According to ωB97M-V//ωB97X-D3(BJ), gas-phase decomposition of the C6F12O⁻ anion to C2F5⁻ and neutral (CF3)2CFCO (parent molecule: perfluoro(2-methyl-3-pentanone)) (remark: not checked against measurements) has a dissociation energy D_0 of 3.09 eV.
At the rev-vdW-DF2 level, AsH3 adsorbed on TiN(111) with a full monolayer of O at the next N lattice sites and 1/3 ML H bonded to the O (molecular adsorption, coverage 1.08 nm⁻²) (remark: not checked against measurements; an idealized termination) shows an E_slab+ads − E_slab − E_ads,free of -0.31 eV.